Calculated properties

Sc on the Si site in 3C-silicon carbide (3C polytype, charge 0, spin 1/2, about C3v symmetry, nucleus: Si with 4 C at 1.88 to 1.89 Å, 3.57 Å from the atom with the most spin, mean of 3 alike) was studied in PBEsol on HSE06 geometries (remark: the isotropic part lacks core polarization), where its isotropic ²⁹Si hyperfine parameter A_iso equals 0.67 MHz and its anisotropic HF interaction constant b for ²⁹Si (defined by A∥ = a + 2b) equals -0.16 MHz.